Task: estimate the r2SCAN+rVV10 with HSE06 band edges result for Rb2PtCl6(111) with a SnSe2(0001) overlayer.
Answer: valence band offset of SnSe2 with respect to Rb2PtCl6 0.99 eV and conduction band offset of SnSe2 with respect to Rb2PtCl6 -0.75 eV

Q: What does r2SCAN with HSE06 band edges give for NiGe on diamond(001) (remark: this method failed its lab check)?
A: The n-type barrier height is 4.33 eV and the p-type barrier height is 0.97 eV.

Q: What does r2SCAN+rVV10 give for PrScO3(100) with a Bi2S3(100) overlayer?
A: The separation work is 0.70 J m-2, the minimum interfacial distance is 2.44 Å and the interface dipole potential is 0.48 eV.

Task: estimate the r2SCAN+rVV10 result for R-3m CuGaO2(01-12) on Pnma LaYO3(100).
Answer: separation work 1.62 J m-2, minimum interfacial distance 1.90 Å and interface dipole potential 0.99 eV

Task: estimate the r2SCAN+rVV10 result for I4/mcm Mo5Si3(101) on Pmmn Cu3Sn(100).
Answer: separation work 3.03 J m-2, minimum interfacial distance 2.42 Å and contact potential -0.18 eV

Task: estimate the r2SCAN with hybrid band edges result for amorphous Mg0.5Si0.5O0.91N0.39 on 4H-SiC (remark: a learned potential made the glass).
Answer: valence-edge offset (barrier for holes) 1.108 eV

Task: estimate the HSE result for SiO2/Si(001) graded interface with B substituted for Si (1.69×10¹⁴ per cm²) (remark: a nearly equal site gives another shift; energies inside the insulator are largely the cost of charging the slab; an idealized interface; this method failed its lab check).
Answer: E(Si site, interior of Si) − E(main interface site) 0.05 eV, site energy when replacing a host atom in the third silicon atomic layer, with the main interface site taken as zero 0.08 eV and E_rel (substitutional, Si atomic layer 2, main interface site = 0) 0.00 eV

Task: estimate the r²SCAN result for the Ti(Na) alloy at 800 K.
Answer: Gibbs energy of GB segregation -0.254 eV, minimum segregation energy -0.279 eV and excess volume per solute atom 5.230 Å³